compound & symmetry & system & method & mean density of states in a window of roughly ±0.4 eV centred on E_F [states/eV per atom] \\
\hline
Pt2MoSi3 & Pmc21 & indium replacing silicon (In(Si)) (next to 1 Mo, 5 Pt and 2 Si), 1-in-12 replacement & r2SCAN+SOC & 0.202 \\
In4CuMg & I4/mcm & - & r2SCAN meta-GGA & 0.277 \\
Ti2AlC MAX phase & P63/mmc & Sb substituting for Ti, 1 in 16 & r2SCAN meta-GGA & 0.377 \\
Cu5NiPt2 & Pbam & neutral nickel-on-copper antisite defect (Ni(Cu)) (site 3 of 3), supercell of 32 atoms & SOGGA & 0.920 \\
A15 CoV3 & - & - & r2SCAN meta-GGA & 0.935 \\
Al5Cu7Zr & C2 & neutral copper vacancy (V(Cu)) (site 1 of 3), supercell of 26 atoms & HSE03 & 0.275 \\
Sc6Mg2C & Fm-3m & - & HSE06 hybrid DFT & 0.664 \\
In3Hf5 & P63/mcm & - & vdW-DF-C09 & 0.862 \\
Zr4CO & Pnc2 & neutral zirconium vacancy (V(Zr)) (next to 1 C and 2 O), supercell of 24 atoms & optPBE-vdW & 0.755 \\
AgCu2GaTe4 & Amm2 & - & HSE06 hybrid DFT & 0.397 \\
NbW3S2Se6 & Imm2 & - & GFN1-xTB (tight binding) & 0.438 \\
δ′-Ti2N & I41/amd & aluminum replacing titanium (Al(Ti)), 5% Al doping & DFT (PBEsol) & 0.482 \\